Calculations on the aqueous conversion of [Fe(NH3)(OH)(H2O)3]⁺ (trigonal bipyramidal, quintet) to [Fe(NH3)(OH)(H2O)4]⁺ (octahedral, quintet) (balanced with H2O(l)) with ωB97M-V/SMD//B3LYP-D4 with 12 explicit outer waters and a learned potential's vibrations (remark: not checked against measurements; unsure by about 10 kJ/mol) yield a ΔG°(25 °C) of 7.0 kJ/mol. With ωB97M-V/SMD//B3LYP-D4 with no outer waters, we obtain for the aqueous conversion of [Sn(CH3N5)(OH)(H2O)2]⁺ (distorted seesaw, singlet, ligand bound by 1 ring N, protonated at ring N) to [Sn(CH3N5)(OH)(H2O)]⁺ (trigonal pyramidal, singlet, ligand bound by 1 ring N, protonated at ring N) (balanced by liquid water; ligand, in any protonation state: 5-aminotetrazolate) (remark: not checked against measurements) a ΔG°(25 °C) of -2.1 kJ/mol. Calculations on the aqueous conversion of [MgCl(H2O)5]⁺ (octahedral, singlet) to [MgCl(H2O)4]⁺ (trigonal bipyramidal, singlet) (balanced by liquid water) with r2SCAN-D4/SMD//B3LYP-D4 with no outer waters (remark: not checked against measurements) yield a ΔG°(25 °C) of 15.0 kJ/mol. Calculations on the aqueous conversion of [Zn(HO2)2(H2O)3] (trigonal bipyramidal, singlet, ligand bound by 2 O, protonated at O ×2) to [Zn(HO2)(H2O2)(OH)(H2O)2] (trigonal bipyramidal, singlet, ligand bound by 1 O and 1 OH, protonated at O ×2 and coordinated O) (balanced by liquid water; ligand, in any protonation state: peroxide) with PBE0-D3(BJ)/SMD//B3LYP-D4 with no outer waters (remark: not checked against measurements) yield a ΔG°(25 °C) of -5.4 kJ/mol. With PBE0-D3(BJ)/SMD//B3LYP-D4 with no outer waters, we obtain for the aqueous conversion of [La(OH)(H2O)7]²⁺ (dodecahedral, singlet) to [La(OH)(H2O)5]²⁺ (octahedral, singlet) (balanced with H2O(l)) (remark: not checked against measurements) a ΔG°(25 °C) of 5.2 kJ/mol. Calculations on the aqueous conversion of [MoCl(OH)5]²⁻ (octahedral, triplet) to [MoOCl(OH)3]²⁻ (trigonal bipyramidal, singlet) (balanced with H2O(l)) with PBE0-D3(BJ)/SMD//B3LYP-D4 with no outer waters (remark: not checked against measurements) yield a ΔG°(25 °C) of 17.4 kJ/mol. With PBE0-D3(BJ)/SMD//B3LYP-D4 with no outer waters, we obtain for the transformation of the [SnCl$_2$(OH)$_2$(H$_2$O)$_2$] octahedron into the [SnCl$_2$(OH)$_2$(H$_2$O)] trigonal bipyramid in water (spin multiplicity 1 for both) (balanced with H2O(l)) (remark: not checked against measurements) a ΔG°(25 °C) of 3.7 kJ/mol. Calculations on the aqueous conversion of [Cu(C2H3O2)(H2O)] (linear, singlet, ligand bound by 1 carboxyl O) to [Cu(C2H3O2)(H2O)3] (tetrahedral, singlet, ligand bound by 1 carboxyl O) (balanced by liquid water; ligand, in any protonation state: acetate) with LC-ωPBE-D3(BJ)/SMD//B3LYP-D4 with no outer waters (remark: not checked against measurements) yield a ΔG°(25 °C) of 34.8 kJ/mol. With ωB97M-V/SMD//B3LYP-D4 with no outer waters, we obtain for the aqueous conversion of [Co(C6H4O2)(OH)(H2O)]⁻ (distorted tetrahedral, quartet, ligand bound by 2 phenolic O) to [Co(C6H4O2)(OH)(H2O)2]⁻ (trigonal bipyramidal, quartet, ligand bound by 2 phenolic O) (balanced by liquid water; ligand, in any protonation state: catecholate) (remark: not checked against measurements) a ΔG°(25 °C) of 22.2 kJ/mol. With ωB97M-V/SMD//B3LYP-D4 with 12 explicit outer waters and a learned potential's vibrations, we obtain for the aqueous conversion of [Bi(OH)2(H2O)4]⁺ (octahedral, singlet) to [Bi(OH)2(H2O)3]⁺ (square pyramidal, singlet) (balanced with H2O(l)) (remark: not checked against measurements; unsure by about 10 kJ/mol) a ΔG°(25 °C) of 4.0 kJ/mol. Calculations on the aqueous conversion of [Mg(HO2)(OH)(H2O)3] (trigonal bipyramidal, singlet, ligand bound by 1 O, protonated at O) to [Mg(H2O2)(OH)2(H2O)2] (trigonal bipyramidal, singlet, ligand bound by 1 OH, protonated at O and coordinated O) (balanced by liquid water; ligand, in any protonation state: peroxide) with LC-ωPBE-D3(BJ)/SMD//B3LYP-D4 with no outer waters (remark: not checked against measurements) yield a ΔG°(25 °C) of 0.1 kJ/mol. Calculations on the aqueous conversion of [SrCl(H2O)7]⁺ (square antiprismatic, singlet) to [SrCl(H2O)5]⁺ (octahedral, singlet) (balanced with H2O(l)) with LC-ωPBE-D3(BJ)/SMD//B3LYP-D4 with no outer waters (remark: not checked against measurements) yield a ΔG°(25 °C) of -2.9 kJ/mol.